Calculated properties

According to RPBE+D4, Cu at the coincidence interface between Mo(110) and bilayer graphene (solute coverage of one atom per 1.12 nm², surface unit cells matched 16:22, relative rotation 6.2°, -0.1% and -2.6% strain on graphene) (remark: the same calculation in r2SCAN missed its lab check; an idealized interface, with no sites tried inside the graphene; its dispersion energy is unsure; its electronic state is unsure) has a Rice-Wang embrittlement energy per solute atom, signed negative for embrittlers and positive for cohesion enhancers, solute ending up on the Mo fracture surface of -0.15 eV.

At the r²SCAN level, interfacial Mg at coincident Cu(111)/w-AlN(0001̄) (N-terminated) (A = 0.72 nm² per solute, coincidence lattice of 13:9 surface meshes, azimuthal rotation 13.9°, AlN strained by -2.2% and -2.2%) (remark: this method missed its lab check; an idealized interface, with no sites tried inside the AlN; the cell's two interfaces act on each other across the thin layer; the fracture surfaces are metastable; the conductor would break within itself first; includes a transfer of charge that parted faces wouldn't have) shows a solute-induced change in the work of separation per solute atom in the Rice-Wang model, solute on the AlN side after fracture (negative = embrittling) of -2.21 eV and a change in Griffith work of interfacial separation due to the solute, per unit area, solute on the AlN free surface after cleavage of -0.49 J/m2.

According to r²SCAN, Zr at the coincidence boundary between Mo (110) and TiN (001) (A = 0.84 nm² per solute, coincidence lattice of 12:10 surface meshes, azimuthal rotation 26.2°, TiN strained by -1.9% and -4.1%) (remark: this method missed its lab check; an idealized interface, with no sites tried inside the TiN; the fracture surfaces are metastable) has a Rice-Wang embrittlement energy per solute atom, signed negative for embrittlers and positive for cohesion enhancers, solute ending up on the Mo fracture surface of -0.42 eV and a change in ideal work of separation per area, solute remaining on the Mo surface of -0.08 J/m2.

At the PBEsol level, Zr at the Σ9 (114)[1-10] symmetric tilt grain boundary in fcc Cu (one solute atom per 1.08 nm²) (remark: only its sign in r2SCAN was checked against measurements) shows a ΔW_sep per solute atom (Rice-Wang), solute at the most stable site of either fracture surface, negative for embrittlement of 0.27 eV.

At the PBEsol level, cobalt substituted for tungsten at the (114)[11̄0] symmetrical tilt grain boundary in C11b-structured WSi₂ (A = 0.82 nm² per solute) (remark: not checked against measurements) shows a ΔW_sep per solute atom (Rice-Wang), solute at the most stable site of either fracture surface, negative for embrittlement of -0.40 eV.

According to PBEsol, Al at the coincidence-site interface formed by joining Rh(111) to Ti(0001) (1.00 nm² of interface per solute atom, supercell with 16:13 surface cells, rotation angle 13.9°, in-plane strains in Ti of 1.6% and 1.6%) (remark: the same calculation in r2SCAN missed its lab check; an idealized interface, with no sites tried inside the Ti; the conductor would break within itself first) has a Rice-Wang embrittlement energy per solute atom, signed negative for embrittlers and positive for cohesion enhancers, solute ending up on the Ti fracture surface of 1.92 eV.

At the RPBE level, Ru substituting for Si at the coincidence interface of Si-terminated CoSi2(111) with β-Si3N4(0001) (one solute atom per 0.49 nm², matched at 4:1 surface cells, rotated by 0°, Si3N4 strained by -1.2% and -1.2%) (remark: the same calculation in r2SCAN missed its lab check; an idealized interface, with no sites tried inside the Si3N4; depends on the coverage, as the cell is narrow; the fracture surfaces are metastable) shows a solute-induced change in the work of separation per solute atom in the Rice-Wang model, solute on the CoSi₂ side after fracture (negative = embrittling) of -0.41 eV.

At the r²SCAN level, interstitial B at the coincidence interface of B20 CoSi(001) with O-terminated α-quartz SiO2(0001) (A = 1.54 nm² per solute, coincidence lattice of 8:7 surface meshes, azimuthal rotation 0°, SiO₂ strained by 2.9% and 1.8%) (remark: this method missed its lab check; an idealized interface, with no sites tried inside the SiO2; the partner has distorted; r2SCAN probably overstates its magnetism; the host has moments that may be an artifact; the interface was relaxed in a higher electronic state; the conductor would break within itself first; the fracture surfaces are metastable; the bare oxygen-rich face may have a lower form) shows a solute-induced change in the work of separation per solute atom in the Rice-Wang model, solute on the CoSi side after fracture (negative = embrittling) of -0.12 eV and a change in Griffith work of interfacial separation due to the solute, per unit area, solute on the CoSi free surface after cleavage of -0.01 J/m2.